amorphous 2:3:1 indium-gallium-zinc oxide, O atom (bonded to 2 In and 1 Ga; 3.28 Å from the defect) at interstitial H (charge -1; as a hydroxyl; nearest metals Ga at 2.3 Å, Ga at 2.3 Å, Ga at 2.7 Å, In at 2.8 Å and In at 2.9 Å) by r²SCAN (remark: not checked against measurements; a learned potential made the glass; metals trap two of the electrons, and in HSE06 such forms are almost never as stable as charge +1; without the cell's charged background, about 0.2 eV higher per unit of positive charge; with the core hole its sign may differ) -> O 1s binding energy shift without final-state effects, relative to the O average in the defect-free film 0.15 eV, initial-state O 1s core-level binding energy shift relative to the same atom in the defect-free structure -0.05 eV
amorphous gallium zinc oxide with an atomic Ga:Zn ratio of 5:1, O atom (bonded to 2 Ga and 1 Zn; 2.85 Å from the defect) at interstitial H (charge -1; as a hydroxyl; nearest metals Ga at 2.3 Å, Ga at 2.4 Å, Ga at 2.6 Å, Ga at 2.7 Å and Zn at 3.1 Å) by r²SCAN (remark: not checked against measurements; a learned potential made the glass; metals trap two of the electrons; without the cell's charged background, about 0.2 eV higher per unit of positive charge; with the core hole its sign may differ) -> O 1s binding energy shift without final-state effects, relative to the O average in the defect-free film -0.79 eV, initial-state O 1s core-level binding energy shift relative to the same atom in the defect-free structure -0.25 eV
amorphous indium zinc oxide with an atomic In:Zn ratio of 2:1, O atom (bonded to 2 In and 1 Zn; 3.03 Å from the defect) at interstitial H (charge -1; as H on metal; nearest metals Zn at 1.6 Å, Zn at 2.4 Å, In at 2.7 Å, In at 3.3 Å and In at 3.4 Å) by r²SCAN (remark: not checked against measurements; a learned potential made the glass; usually not the lowest form at this charge; without the cell's charged background, about 0.2 eV higher per unit of positive charge; with the core hole its sign may differ) -> O 1s binding energy shift without final-state effects, relative to the O average in the defect-free film -0.49 eV, initial-state O 1s core-level binding energy shift relative to the same atom in the defect-free structure -0.27 eV
amorphous In-Zn oxide (In:Zn = 1:2), O atom (bonded to 4 Zn; 2.83 Å from the defect) at an O vacancy holding two H (charge 0; as two H on metals; the missing O was bonded to 2 In and 2 Zn; nearest metals Zn at 1.9 Å, In at 2.4 Å, Zn at 2.6 Å, In at 2.8 Å and Zn at 3.0 Å) by r²SCAN (remark: not checked against measurements; a learned potential made the glass; with the core hole its sign may differ) -> O 1s binding energy shift without final-state effects, relative to the O average in the defect-free film 0.13 eV, initial-state O 1s core-level binding energy shift relative to the same atom in the defect-free structure -0.13 eV
amorphous 2:1:3 indium-gallium-zinc oxide, O atom (bonded to 4 Zn; 3.65 Å from the defect) at an O vacancy (charge +2; the missing O was bonded to 2 Ga and 2 Zn; nearest metals Ga at 2.1 Å, Zn at 2.2 Å, Zn at 2.4 Å, Ga at 2.4 Å and Zn at 3.2 Å) by r²SCAN (remark: not checked against measurements; a learned potential made the glass; without the cell's charged background, about 0.2 eV higher per unit of positive charge; with the core hole its sign may differ) -> O 1s binding energy shift without final-state effects, relative to the O average in the defect-free film -0.35 eV, initial-state O 1s core-level binding energy shift relative to the same atom in the defect-free structure -0.10 eV
amorphous indium gallium oxide with an atomic In:Ga ratio of 1:2, O atom (bonded to 1 In and 2 Ga; 3.01 Å from the defect) at interstitial H (charge +1; as a hydroxyl; nearest metals Ga at 2.4 Å, In at 2.6 Å, In at 2.7 Å, In at 3.0 Å and Ga at 3.1 Å) by r²SCAN (remark: not checked against measurements; a learned potential made the glass; without the cell's charged background, about 0.2 eV higher per unit of positive charge; with the core hole its sign may differ) -> O 1s binding energy shift without final-state effects, relative to the O average in the defect-free film 0.22 eV, initial-state O 1s core-level binding energy shift relative to the same atom in the defect-free structure 0.06 eV
amorphous In-Ga-Zn oxide (In:Ga:Zn = 10:1:1), O atom (bonded to 3 In; 3.28 Å from the defect) at an O vacancy holding one H (charge +1; as H on metal; the missing O was bonded to 4 In; nearest metals In at 2.0 Å, In at 2.5 Å, In at 2.6 Å, In at 3.4 Å and In at 4.2 Å) by r²SCAN (remark: not checked against measurements; a learned potential made the glass; without the cell's charged background, about 0.2 eV higher per unit of positive charge; with the core hole its sign may differ) -> O 1s binding energy shift without final-state effects, relative to the O average in the defect-free film -0.25 eV, initial-state O 1s core-level binding energy shift relative to the same atom in the defect-free structure 0.02 eV
amorphous 1:3:2 indium-gallium-zinc oxide, O atom (bonded to 1 In, 2 Ga and 1 Zn; to 2 Ga and 1 Zn without the defect; 3.28 Å from the defect) at an O vacancy holding one H (charge -1; as H on metal; the missing O was bonded to 2 Ga and 1 Zn; nearest metals Ga at 1.5 Å, Ga at 1.7 Å, Zn at 2.3 Å, Ga at 3.2 Å and Ga at 3.3 Å) by r²SCAN (remark: not checked against measurements; a learned potential made the glass; metals trap two of the electrons, and in HSE06 such forms are almost never as stable as charge +1; without the cell's charged background, about 0.2 eV higher per unit of positive charge; with the core hole its sign may differ) -> O 1s binding energy shift without final-state effects, relative to the O average in the defect-free film -0.43 eV, initial-state O 1s core-level binding energy shift relative to the same atom in the defect-free structure -0.27 eV